- BaCa2Br6 [No. 162]: PBEsol volume 35.6 Å³/atom
- Zr2VS2Se4 [No. 156]: rVV10 volume 23.3 Å³/atom